Task: estimate the PBEsol result for a 6-atom Ru cluster adsorbed on Si(111) whose top Si atoms each carry one CH$_3$ (lowest-energy structure found, unreacted with the surface) (remark: the same calculation in r2SCAN+rVV10 missed its lab check).
Answer: energy per metal atom referenced to the bulk phase of the metal 3.23 eV and energy released per atom on forming the adsorbed cluster from free gas-phase atoms (positive if exothermic) 4.54 eV